Calculated properties

Q: What does r2SCAN+rVV10 give for rhombohedral Ga2O3(0001) on 1L-WSe2 (remark: an idealized interface; this method failed its lab check)?
A: The inverse interface capacitance 1/Ci (ions frozen) is 5.8 m²/F and the added EOT (electronic response only) is 2.0 Å.

Q: What does r2SCAN+rVV10 give for cubic BaF2(111) on 1L-WSe2 (remark: an idealized interface; this method failed its lab check)?
A: The inverse interface capacitance 1/Ci (ions frozen) is 9.0 m²/F and the added EOT (electronic response only) is 3.1 Å.

Task: estimate the r2SCAN+rVV10 result for R-3c Al2O3(0001) on Fm-3m Pd(111) (remark: an idealized interface; this method failed its lab check).
Answer: inverse interface capacitance 1/Ci (ions frozen) -2.2 m²/F and added EOT (electronic response only) -0.7 Å

Q: What does r2SCAN+rVV10 give for P-3m1 Mg(OH)2(0001) on monolayer MoS2 (remark: an idealized interface; this method failed its lab check)?
A: The inverse interface capacitance 1/Ci (ions frozen) is 7.5 m²/F and the added EOT (electronic response only) is 2.6 Å.

Task: estimate the r2SCAN+rVV10 result for triclinic HfZrO4(001) on cubic TaC(100) (remark: an idealized interface; this method failed its lab check).
Answer: inverse interface capacitance 1/Ci (ions frozen) -0.2 m²/F and added EOT (electronic response only) -0.1 Å

Q: What does r2SCAN+rVV10 give for tetragonal LaOF(100) on cubic NiAl(110) (remark: an idealized interface; this method failed its lab check)?
A: The inverse interface capacitance 1/Ci (ions frozen) is 0.9 m²/F and the added EOT (electronic response only) is 0.3 Å.

Task: estimate the r2SCAN+rVV10 result for zircon-type ZrSiO4(110) on α-W(110) (remark: an idealized interface; this method failed its lab check).
Answer: inverse interface capacitance 1/Ci (ions frozen) -1.4 m²/F and added EOT (electronic response only) -0.5 Å

Q: What does r2SCAN+rVV10 give for tetragonal LaOF(101) on hexagonal Co(10-10) (remark: an idealized interface; this method failed its lab check)?
A: The inverse interface capacitance 1/Ci (ions frozen) is -0.9 m²/F and the added EOT (electronic response only) is -0.3 Å.

Q: What does r2SCAN+rVV10 give for cubic LaAlO3(110) (distorted by relaxation) on face-centered cubic Pt(110) (remark: an idealized interface; this method failed its lab check)?
A: The inverse interface capacitance 1/Ci (ions frozen) is 0.4 m²/F and the added EOT (electronic response only) is 0.1 Å.

Task: estimate the r2SCAN+rVV10 result for rhombohedral Al2O3(0001) on 1L-MoS2 (remark: an idealized interface; this method failed its lab check).
Answer: inverse interface capacitance 1/Ci (ions frozen) 3.7 m²/F and added EOT (electronic response only) 1.3 Å

Q: What does r2SCAN+rVV10 give for monoclinic Al2O3(100) on tetragonal TiAl(001) (remark: carriers leaked into the film; an idealized interface; this method failed its lab check)?
A: The inverse interface capacitance 1/Ci (ions frozen) is -0.7 m²/F and the added EOT (electronic response only) is -0.2 Å.

Task: estimate the r2SCAN+rVV10 result for epitaxial SrZr0.75Ti0.25O3 on Ge(001), with 4 added O atoms (remark: an idealized interface; not checked against measurements).
Answer: inverse interface capacitance 1/Ci (ions frozen) 7.5 m²/F and added EOT (electronic response only) 2.6 Å